| Compound | Space group | Method | Result |
|---|---|---|---|
| nitrate of potash-III | - | DFT-PBEsol | softest optical mode frequency at q = 0 (negative if unstable) 92.86 1/cm |
| molybdenum tungsten nitride (Mo3WN8) | P-6m2 | DFT-HSE06 | calculated band-gap energy 1.36 eV |